Simulation summary

According to transition-state theory on r2SCAN+rVV10, (dimethylamino)trimethylsilane adsorbed on non-crystalline Al2O3 with 7.2 surface OH groups per square nanometer (lateral cell area: 1.11 nm²) (remark: not checked against measurements; one patch of a glass that a learned potential made; the slab has a lower form) has a Arrhenius activation energy of molecular desorption (250 °C) of 1.03 eV, a log10 of the prefactor of molecular desorption in s⁻¹ (250 °C) of 20.1, a log10 of the rate constant of molecular desorption in s⁻¹ (150 °C) of 7.9, a log10 of the rate constant of molecular desorption in s⁻¹ (250 °C) of 10.2, a log10 of the rate constant of molecular desorption in s⁻¹ (350 °C) of 11.8 and a log10 of the rate constant of molecular desorption in s⁻¹ (450 °C) of 12.9.
According to transition-state theory on rev-vdW-DF2//r2SCAN+rVV10, MoO2Cl2 adsorbed on a full inhibitor layer of 2,2,6,6-tetramethyl-3,5-heptanedione (enol) (bound by Hthd + NH2* → C11H19O2* + NH3; 1.7 per nm²), less one molecule per cell, on amorphous Si3N4 with 4.3 NH2 and 4.3 NH per nm² (1.16 nm² cell) (remark: not checked against measurements; one patch of a glass that a learned potential made; the reference layer relaxed to a lower form; the slab has a lower form; with estimated vibrations) has a Arrhenius activation energy of molecular desorption (400 °C) of 0.94 eV, a log10 of the rate constant of molecular desorption in s⁻¹ (250 °C) of 8.3, a log10 of the rate constant of molecular desorption in s⁻¹ (400 °C) of 10.4 and a log10 of the rate constant of molecular desorption in s⁻¹ (550 °C) of 11.6.